Calculated properties

Calculations on rhombohedral SrAg2Al [R-3m, #166] with GGA-PBEsol yield an atomic volume of 23.9 Å³/atom.